Calculated properties

Compound  Space group  Theory  Density of states effective mass for electrons m_de with the HSE06 hybrid functional [m_e]
AlZn2PN4  I-4  HSE06 with spin-orbit coupling where it matters, at 300 K  0.54